Calculated properties

When YInSe2 (Cccm) is calculated with r2SCAN meta-GGA, the V/N is 26 Å³ per atom.
We ran BEEF-vdW on AlRuSr2O6 (Fm-3m) (remark: not the ground state) and found that its V/N is 12 Å³ per atom.
We ran GGA-PBEsol on Ta2HfN (P4/nmm) and found that its V/N is 15 Å³ per atom.
When Ti2Co3Nb (P4/mmm) is calculated with GGA-PBEsol, the V/N is 13 Å³ per atom.
We ran GGA-PBEsol on ordered TaW0.5Mo2.5 (I4/mmm) and found that its V/N is 16 Å³ per atom.
When ScYN2 (C2) ((010) plane strained biaxially by -1%) is calculated with GGA-PBEsol, the V/N is 13 Å³ per atom.
When Ni2Fe3Mn2 (I4mm) is calculated with MEAM (force field), the V/N is 12 Å³ per atom.
When La3Cu2Zn4 (C2/m) is calculated with r2SCAN+D3(BJ)-ATM, the V/N is 21 Å³ per atom.